Calculated properties

Within r2SCAN+rVV10, the reaction Si-H* + Zr(NEtMe)4 → Si-NEtMe* + ZrH(NEtMe)3 (ligand's swap with surface hydrogen) on H-terminated Si(100)-(2×1) with one H per dimer atom (simulation cell of area 1.18 nm²) (remark: crowded by its periodic images; the saddle covers only part of the step; so low a frequency is only rough) is found to have a lower bound on the transition state's imaginary frequency of 93 cm-1. A Cr-for-Ti substitution in tetragonal TiSrO3 (I4/mcm, No. 140) (charge 0, spin 1, about C1 symmetry, nucleus: Cr with 6 O at 1.80 to 2.01 Å, part of the defect and with the most spin) was studied in HSE (remark: transition-metal guests' couplings missed their lab check; some of the distortion may be the host's own; the orbital term is left out, and may be large), where its principal ⁵³Cr hyperfine value (smallest in size) equals 2.96 MHz, its principal ⁵³Cr hyperfine value (middle in size) equals 42.6 MHz, its principal ⁵³Cr hyperfine value (largest in size) equals 42.6 MHz and its core-polarization part of the isotropic ⁵³Cr hyperfine coupling equals 55.3 MHz. Within r2SCAN with half a core hole, an O atom (neighbours Ga at 1.89 Å (which has 5 O), Zn at 2.04 Å (4 O), In at 2.19 Å (6 O), In at 2.32 Å (7 O)) in amorphous phase of In-Ga-Zn-O with 1:2:1 cation stoichiometry (quenched sample no. 7, free of defects, convolved with a 1 eV broadening function, energies calibrated on the observed peak of ZnO) (remark: not checked against measurements; a learned potential made the glass) is found to have a peak cross-section of the O K-edge absorption (1st of 4 peaks) of 1.37 Mb, a peak cross-section of the O K-edge absorption (2nd of 4 peaks) of 1.05 Mb, a peak cross-section of the O K-edge absorption (3rd of 4 peaks) of 0.60 Mb and a peak cross-section of the O K-edge absorption (4th of 4 peaks) of 0.47 Mb. Within r2SCAN+rVV10, the reaction Si-CH3 + H2S → Si-SH + CH4 of one molecule with one Si-CH3 bond in low-k organosilicate glass (SiCOH) with a 1:3 CH3:Si ratio (Si30C10O55H30 supercell) (attack on Si bonded to 3 O and 1 C, cleaving one typical 1.84 Å bond to C that carries 3 H and 1 Si, at 110°, 111° and 111° to that bond) (remark: not checked against measurements; the glass is a bond-switching model) is found to have an energy of the molecule beside the bond before it reacts (relative to the free gas and the empty glass) of -0.36 eV. Within ωB97X-D3(BJ), the gas-phase ligand exchange Hf(N(CH3)2)3Cp + AlH3 → HfH(N(CH3)2)3 + AlH2Cp is found to have a Hf-H distance (new bond in the first product) of 1.90 Å, a Hf-H Mayer bond order (new bond in the first product) of 0.98, a Hirshfeld charge on the Hf in the first product of 0.61 e, a Al-C distance (new bond in the second product) of 2.23 Å, a Al-C Mayer bond order (new bond in the second product) of 1.88 and a Hirshfeld charge on the Al in the second product of 0.40 e. The complex formed by a Si-for-Al substitution and a Hf-for-Al substitution in theta-Al2O3 (charge -1, spin 1/2, on the Al site with 4 O at a mean 1.77 Å and the Al site with 6 O at a mean 1.93 Å, about Cs symmetry, nucleus: O with 2 Al at 1.76 to 1.78 Å and 1 Hf at 2.04 Å, 2.04 Å from the atom with the most spin, mean of 2 alike) was studied in r2SCAN on HSE06 geometries (remark: in a test radical the isotropic part was over 25% off the all-electron value), where its isotropic ¹⁷O hyperfine coupling a equals -34.3 MHz and its axial ¹⁷O hyperfine coupling b (A∥ = a + 2b) equals -7.81 MHz. Within r2SCAN+rVV10, Pca2₁ HfO2 with 6.25% Sc on cation sites, compensated by vacancies on 1.56% of O sites (-2% biaxial strain relative to the polar phase's (001) plane, lowest-energy orientation for this phase, one Hf30Sc2O63 SQS cell) is found to have a mean Bader charge of Sc of 2.11 e, a mean Bader charge of Hf of 2.73 e and a mean Bader charge of O of -1.36 e. the Si etch reaction in which HF2⁻(aq) accompanied by NH4⁺(aq) cleaves the Si-Si bond of the model cluster SiHF2-SiH3 (1 M pre-complexed etchant, +3 explicit H2O, associative route) was studied in DLPNO-CCSD(T)/CBS//B3LYP-D4 plus ωB97M-V/SMD solvation (remark: this method missed its lab check), where its Gibbs energy of the reactant complex relative to the separated reactants (25 °C) equals 28.2 kJ/mol, its Gibbs energy of the first transition state relative to the separated reactants (Si-F forms, 25 °C) equals 27.5 kJ/mol, its Gibbs energy of the first intermediate relative to the separated reactants (adduct, 25 °C) equals 4.8 kJ/mol, its Gibbs energy of the second transition state relative to the separated reactants (Si-F forms and H transfer, 25 °C) equals 50.7 kJ/mol, its Gibbs energy of the second intermediate relative to the separated reactants (adduct, 25 °C) equals 42.9 kJ/mol and its Gibbs energy of the third transition state relative to the separated reactants (Si-Si breaks, 25 °C) equals 75.0 kJ/mol. Within LAK on r2SCAN geometries, an In atom (bonded to 5 O; 3.84 Å from the defect) at an O vacancy (charge +2; the missing O was bonded to 3 In; nearest metals In at 2.2 Å, In at 2.5 Å, In at 3.1 Å, Ga at 3.5 Å and In at 3.5 Å) in amorphous phase of In-Ga-Zn-O with 3:1:1 cation stoichiometry (remark: such values missed their lab check, which had only other elements; a learned potential made the glass) is found to have a quadrupole coupling C_Q of ¹¹⁵In of -248 MHz. Within r2SCAN+rVV10//rev-vdW-DF2, Co(CO)3(NO)(g) + 2 SiH2I2(g) -> CoSi2(s) + 3 CO(g) + NO(g) + 4 HI(g) (remark: this method missed its lab check, putting depositions too far uphill) is found to have an electronic reaction energy of 4.80 eV, a reaction free energy with each gas at 1 bar (200 °C) of 1.39 eV, a reaction free energy with each gas at 1 bar (300 °C) of 0.76 eV and a reaction free energy with each gas at 1 bar (400 °C) of 0.13 eV. Within r²SCAN, an In atom (bonded to 6 O; 3.36 Å from the defect) at interstitial H (charge -1; as H on metal; nearest metals In at 1.8 Å, In at 2.1 Å, Zn at 3.0 Å, In at 3.1 Å and In at 3.4 Å) in amorphous In-Ga-Zn oxide (In:Ga:Zn = 4:1:1) (remark: not checked against measurements; a learned potential made the glass; usually not the lowest form at this charge; without the cell's charged background, about 0.2 eV higher per unit of positive charge; with the core hole its sign may differ) is found to have an initial-state In 1s binding-energy shift (relative to its element's mean in the defect-free film) of -0.34 eV and an initial-state In 1s binding-energy shift (relative to the same atom without the defect) of -0.12 eV. Within HSE, V_O–H complex near the a-ZrO2/a-SiO2 interface (in the amorphous ZrO2, 1.2 Å away from interface 1) (remark: one site in one model; the defect moves or rebonds away from this site; a lower structure may be missing; the passivant doesn't stay bonded at the defect; includes a wider rearrangement of the stack; an unsure charge correction; its depth differs with its charge; not checked against measurements) is found to have a binding energy (positive if bound) relative to interstitial H 4.6 Å into the amorphous ZrO2 (Fermi level at the VBM of amorphous ZrO2) of -0.01 eV and a binding energy (positive if bound) relative to interstitial H 4.6 Å into the amorphous ZrO2 (Fermi level at mid-gap of amorphous ZrO2) of -0.01 eV.